At the PET-OMat-S+D3(BJ) (machine-learned potential) level, Al₂InNP₂ [Imm2, no. 44] shows a volume of 18.1 A^3/atom.
At the HSE06 level, VTlF3 [Pm-3m] shows a maximum local spin moment of 2.458 Bohr magnetons.
At the r²SCAN+rVV10 level, BiO₄Sb [I4₁/a, no. 88] shows a ΔE_f of -1.46 eV per atom.
According to HSE06, I₆K₂RbSc [R3, no. 146] has a theoretical smallest direct gap of 3.900 eV.
At the rSCAN level, MgScPtAu [F-43m] (remark: doubtful: it includes the strain energy of another functional's geometry) shows a ΔE_f of -0.95 eV per atom.
According to mTASK, MgPSe2Br [C2/m] (remark: doubtful) has an electron band mass of 0.39 m_e.
At the r2SCAN level, Pt4NiHg [P4/mmm] shows a N(E) within ~0.4 eV of E_F of 0.713 states/eV per atom, a spin polarization around the Fermi energy of -20.05 %, an ω_max(Γ) of the simulation cell of 237.9 1/cm and a maximum local spin moment of 1.065 Bohr magnetons.
At the PBEsol level, Cl₆CsPbTl [P312, no. 149] shows a volume of 37.0 A^3/atom.
According to PBEsol, C₂CrMoTiV [P4mm, no. 99] has a ΔE_f of -0.42 eV per atom.
At the MACE-MPA-0+D3(BJ) (machine-learned potential) level, 1T-HfSe₂ [P3̄m1, no. 164] ([11̄00], [0001] shear strain component = +1.5%) shows an energy relative to the unstrained structure of 0.215 meV atom⁻¹ and a σ_shear of 0.188 GPa.
At the r2SCAN level, InPd₅ [P6̄m2, no. 187] shows an electrical resistivity at 300 K of 34.9 μΩ cm.
At the PET-OMat-S (machine-learned potential) level, RuSi₂Zr [R3̄m, no. 166] shows a C44 of 74.16 GPa, a Poisson's ratio (Hill) of 0.330, a speed of sound (longitudinal, polycrystalline) of 6.043 km/s, a polycrystalline transverse sound velocity of 3.042 km/s and an elastic-constant Debye temperature T_D of 404.2 K.